When RuAuSb6 (space group C2/m) is calculated with r2SCAN+rVV10, the crystal density is 8.08 g/cm^3, the decomposition energy (negative if stable) is 19 meV per atom, the crystal binding energy relative to isolated atoms is 3.52 eV atom⁻¹ and the DOS at E_F is 0.44 per eV per atom. When scandium chromite (space group Pnma) is calculated with DFT (r2SCAN), the crystal density is 4.85 g/cm^3, the decomposition energy (negative if stable) is 22 meV per atom and the crystal binding energy relative to isolated atoms is 6.34 eV atom⁻¹. We ran DFT (r2SCAN) on Mn6Ni16As7 (space group Fm-3m) and found that its crystal density is 8.33 g/cm^3, its decomposition energy (negative if stable) is 4 meV per atom, its crystal binding energy relative to isolated atoms is 4.23 eV atom⁻¹ and its DOS at E_F is 0.42 per eV per atom. When Sr3In4Pb (space group Cmcm) is calculated with r2SCAN+rVV10, the crystal density is 6.22 g/cm^3, the decomposition energy (negative if stable) is 14 meV per atom, the crystal binding energy relative to isolated atoms is 3.08 eV atom⁻¹ and the DOS at E_F is 0.19 per eV per atom. We ran DFT (r2SCAN) on InAl4Sb5 (space group Imm2) and found that its crystal density is 4.52 g/cm^3, its decomposition energy (negative if stable) is 4 meV per atom and its crystal binding energy relative to isolated atoms is 3.21 eV atom⁻¹. When Nb4GaB (space group Cmcm) is calculated with DFT (r2SCAN), the crystal density is 8.21 g/cm^3, the decomposition energy (negative if stable) is 113 meV per atom, the crystal binding energy relative to isolated atoms is 6.16 eV atom⁻¹ and the DOS at E_F is 0.51 per eV per atom. We ran r2SCAN+rVV10 on BaAl4Se7 (space group Pc) and found that its crystal density is 4.22 g/cm^3, its decomposition energy (negative if stable) is 13 meV per atom and its crystal binding energy relative to isolated atoms is 4.29 eV atom⁻¹. We ran DFT (r2SCAN) on Ca7Ce8Re8CuH48 (space group R3m) and found that its crystal density is 6.36 g/cm^3, its decomposition energy (negative if stable) is 9 meV per atom and its crystal binding energy relative to isolated atoms is 3.65 eV atom⁻¹. We ran r2SCAN+rVV10 on anorpiment (arsenic(III) sulfide) and found that its crystal density is 3.31 g/cm^3, its decomposition energy (negative if stable) is 6 meV per atom and its crystal binding energy relative to isolated atoms is 3.24 eV atom⁻¹. When As2S3 (auripigment (orpiment), P21/c) is measured, the density is 3.49 g/cm³. When As2S3 (phase not stated) is measured, the cohesive energy is 3.32 eV per atom (heats of formation). We ran DFT-PBEsol on Fe2Si3 (space group P-3m1) and found that its crystal density is 5.59 g/cm^3, its decomposition energy (negative if stable) is 77 meV per atom and its DOS at E_F is 0.65 per eV per atom. When NiSi31B16P16 (space group C2) is calculated with DFT (r2SCAN), the crystal density is 2.73 g/cm^3, the decomposition energy (negative if stable) is 85 meV per atom and the crystal binding energy relative to isolated atoms is 4.90 eV atom⁻¹. We ran DFT (r2SCAN) on AgBi3Ge6O18 (space group P1) and found that its crystal density is 5.76 g/cm^3, its decomposition energy (negative if stable) is 88 meV per atom and its crystal binding energy relative to isolated atoms is 4.47 eV atom⁻¹.